Computed values

We ran ωB97X-V on the product complex (PC) for the ligand exchange MoH2Cl3(g) + AlH3(g) → MoH3Cl2(g) + AlH2Cl(g) (total electron spin 1/2) and found that its Mo–Cl distance (bond broken in the reaction) is 4.38 angstrom, its Mo-Cl Mayer bond order (bond broken by the reaction) is 0.00, its Al–H distance (bond broken in the reaction) is 2.95 angstrom, its Al-H Mayer bond order (bond broken by the reaction) is 0.00, its molybdenum–hydrogen distance for the bond that the reaction forms is 1.65 angstrom and its Mayer bond order for the molybdenum–hydrogen bond established in the course of the reaction is 0.93.